{"compound": "Se₂Te", "space_group": "C2", "method": "PET-OMat-S+D3(BJ) (machine-learned potential)", "mixing enthalpy (reference states: Se and Te, both in space group P3121) [meV atom⁻¹]": -29.26}
{"compound": "SeTe₅", "space_group": "C2", "method": "PBE+D3(BJ)", "mixing enthalpy (reference states: Se and Te, both in space group P3121) [meV atom⁻¹]": -3.334}